Computed values

GLLB-SC gives CsAlS2 [C2/c] (-2.25% uniaxial strain along [010]) an electron effective mass m* of 0.37 m0. DFT (LDA) predicts that C5H9Cl4Hg2NO2 [P1, #1] has an electron effective mass m* of 1.01 m0. r2SCAN+D3(BJ) gives β-V2O5 [P21/m, #11] (+1% uniaxial strain parallel to [010]) (remark: doubtful) an electron effective mass m* of 1.12 m0. rVV10 gives C10H14O4Pt [P-1, #2] (biaxially strained by -2.4% in the (001) plane, cell otherwise fixed) an electron effective mass m* of 2.63 m0. DFT-r2SCAN gives SrPbHf2O6 [Imm2, #44] an electron effective mass m* of 0.47 m0. M11-L predicts that Cs2ZnCdAs2 [P-4m2] has an electron effective mass m* of 0.22 m0. DFT-PBEsol gives ZnMgSe2 [Pmc21] an electron effective mass m* of 0.14 m0. SCAN predicts that SrGeH6 [R-3m, #166] has an electron effective mass m* of 0.29 m0. DFT (LDA) gives ordered In0.5Ga0.25Al0.25P [R3m, #160] an electron effective mass m* of 0.11 m0. DFT-r2SCAN gives Ca2ScTaO6 [P4/mmm, #123] (remark: doubtful) an electron effective mass m* of 0.45 m0. r2SCAN+D3(BJ) predicts that C10H6I6N2O2 [P-1, #2] (remark: doubtful) has an electron effective mass m* of 3.71 m0. TASK gives H3Se2 [P1, #1] (pressure: 4 GPa) an electron effective mass m* of 0.33 m0. rev-vdW-DF2 gives POBr3 [Pmn21, #31] an electron effective mass m* of 1.09 m0. HSE06+D3 gives C6H12N3OP [R3m, #160] (pressure: 8 GPa) an electron effective mass m* of 0.88 m0. DFT-HSE06 gives chalcopyrite-type ZnSiP2 (biaxially strained by -2.4% in the (110) plane, cell otherwise fixed) an electron effective mass m* of 0.32 m0. In the lab, unstrained ZnSiP2 (I-42d) shows an electron mass of 0.11 m_e. r2SCAN+rVV10 gives GeClBr [C2/m, #12] an electron effective mass m* of 0.46 m0. rVV10 gives C8H10 [P21/c, #14] an electron effective mass m* of 2.13 m0. DFT-PBEsol predicts that BaAl2S4 [I422, #97] (remark: doubtful) has an electron effective mass m* of 0.63 m0. DFT (LDA) predicts that CuBC4N4 [P-43m, #215] has an electron effective mass m* of 2.93 m0. LAK gives KCuBi2O2Se2 [P-4m2, #115] an electron effective mass m* of 0.22 m0. SCAN gives GeTiO3 [P4mm, #99] (pressure: 8 GPa) (remark: doubtful) an electron effective mass m* of 1.06 m0. DFT-HSE06 gives Cu2Mo2O7 [P-1, #2] (remark: doubtful) an electron effective mass m* of 2.41 m0. r2SCAN+D4 gives C5H7N11O6 [P-1] (at 0.5 GPa) (remark: doubtful) an electron effective mass m* of 4.01 m0. rVV10 predicts that C14H24Ge2 [C2/m, #12] (remark: doubtful) has an electron effective mass m* of 2.22 m0.